Calculated properties

At the hybrid DFT (HSE06) level, In on Hf's site in monoclinic HfO2 (space group P21/c) (net spin 2 μB at charge +1 and 1 μB at charge 0) (remark: the same atoms are lower as another defect; such energies were too low in their lab check) shows a vertical emission energy for recombination of a conduction band electron with the defect in charge state +1 of 4.17 eV.
At the HISS level, a vacancy–vacancy defect pair (Va_Si–Va_N) in β-N4Si3 (space group P6_3/m, no. 176) (3-coordinate N site, mean N–Si bond length 1.73 Å, spin-only moments 1 μB (charge 0) and 0 μB (charge -1), charge -1 in a higher-lying local minimum) (remark: such values missed their lab check) shows a vertical emission energy for recombination of a conduction band electron with the defect in charge state 0 of 3.38 eV, a vertical photoionization energy for electron emission from charge state -1 of 5.38 eV, a vertical PL energy, valence band hole captured by the defect at q = -1 of 1.24 eV and an optical ionization energy (vertical) for hole detrapping from charge 0 of 3.25 eV.
According to DD-r2SCAN, a hydrogen–vacancy defect pair (H_i–Va_O) in wurtzite OZn (total magnetic moment 1 μB for q = +2 and 0 μB for q = +1, metastable configuration at q = +1) (remark: one charge is never the lowest (negative U); the pair isn't bound at some charges; such values missed their lab check) has a vertical emission energy for recombination of a conduction band electron with the defect in charge state +2 of 0.78 eV, a vertical photoionization energy for electron emission from charge state +1 of 3.11 eV, a vertical PL energy, valence band hole captured by the defect at q = +1 of 0.24 eV and an optical ionization energy (vertical) for hole detrapping from charge +2 of 2.57 eV.
At the DD-r2SCAN level, interstitial N in 4H-SiC (space group P63mc) (net spin 0 μB at charge +1 and 1 μB at charge 0) (remark: such values missed their lab check) shows a vertical emission energy for recombination of a conduction band electron with the defect in charge state +1 of 2.02 eV, a vertical photoionization energy for electron emission from charge state 0 of 2.96 eV, a vertical PL energy, valence band hole captured by the defect at q = 0 of 0.55 eV and an optical ionization energy (vertical) for hole detrapping from charge +1 of 1.48 eV.
According to DFT (r2SCAN), substitutional oxygen on the phosphorus site (O_P) in zincblende GaP (space group F-43m, no. 216) (net spin moment: 0 μB for charge +1, 1 μB for charge 0) (remark: this level is far from its measurements; such energies were too low in their lab check) has a vertical emission energy for recombination of a conduction band electron with the defect in charge state +1 of 0.52 eV, a vertical photoionization energy for electron emission from charge state 0 of 1.18 eV, a vertical PL energy, valence band hole captured by the defect at q = 0 of 0.67 eV and an optical ionization energy (vertical) for hole detrapping from charge +1 of 1.33 eV.
According to DFT (r2SCAN), a carbon interstitial (C_i) in β-Ga2O3 (net spin moment: 0 μB for charge +2, 1 μB for charge +1) (remark: one charge is never the lowest (negative U); the host also self-traps holes; such energies were too low in their lab check) has a vertical PL energy, valence band hole captured by the defect at q = +1 of 1.39 eV.
At the DD-r2SCAN level, rhodium on a lattice site (Rh_Si) in diamond cubic Si (space group Fd-3m, no. 227) (net spin moment: 0 μB for charge +1, 1 μB for charge 0) (remark: such values missed their lab check) shows a vertical emission energy for recombination of a conduction band electron with the defect in charge state +1 of 0.42 eV, a vertical photoionization energy for electron emission from charge state 0 of 0.75 eV, a vertical PL energy, valence band hole captured by the defect at q = 0 of 0.40 eV and an optical ionization energy (vertical) for hole detrapping from charge +1 of 0.73 eV.
According to DD-r2SCAN, substitutional silicon on the nitrogen site (Si_N) in wurtzite AlN (space group P6_3mc, no. 186) (net spin moment: 1 μB for charge +4, 2 μB for charge +3) (remark: it has rearranged away from the named sites; one charge is never the lowest (negative U); an unsure charge correction; such values missed their lab check) has a vertical emission energy for recombination of a conduction band electron with the defect in charge state +4 of 3.03 eV, a vertical photoionization energy for electron emission from charge state +3 of 6.46 eV, a vertical PL energy, valence band hole captured by the defect at q = +3 of 0.19 eV and an optical ionization energy (vertical) for hole detrapping from charge +4 of 3.62 eV.
According to HISS, substitutional tungsten on the gallium site (W_Ga) in wurtzite GaN (net spin moment: 1 μB for charge +2, 2 μB for charge +1) (remark: such values missed their lab check) has a vertical emission energy for recombination of a conduction band electron with the defect in charge state +2 of 1.21 eV, a vertical photoionization energy for electron emission from charge state +1 of 2.64 eV, a vertical PL energy, valence band hole captured by the defect at q = +1 of 1.42 eV and an optical ionization energy (vertical) for hole detrapping from charge +2 of 2.84 eV.
According to HISS, a vacancy of O in cubic Y2O3 (space group Ia-3) (net spin 0 μB at charge +2 and 1 μB at charge +1) (remark: such values missed their lab check) has a vertical emission energy for recombination of a conduction band electron with the defect in charge state +2 of 1.72 eV and a vertical photoionization energy for electron emission from charge state +1 of 3.91 eV.
At the HISS level, Hg on Ga's site in InGaZnO4 (space group P2/m) (with its cations ordered, net spin 1 μB at charge 0 and 0 μB at charge -1) (remark: such values missed their lab check) shows a vertical emission energy for recombination of a conduction band electron with the defect in charge state 0 of 1.55 eV, a vertical photoionization energy for electron emission from charge state -1 of 3.41 eV, a vertical PL energy, valence band hole captured by the defect at q = -1 of 0.63 eV and an optical ionization energy (vertical) for hole detrapping from charge 0 of 2.49 eV.
At the hybrid DFT (HSE06) level, nickel on a lattice site (Ni_C) in C (space group Fd-3m, no. 227) (net spin moment: 2 μB for charge 0, 3 μB for charge -1) (remark: the spin is unsure; such energies were too low in their lab check) shows a vertical emission energy for recombination of a conduction band electron with the defect in charge state 0 of 2.53 eV, a vertical photoionization energy for electron emission from charge state -1 of 2.93 eV, a vertical PL energy, valence band hole captured by the defect at q = -1 of 2.36 eV and an optical ionization energy (vertical) for hole detrapping from charge 0 of 2.77 eV.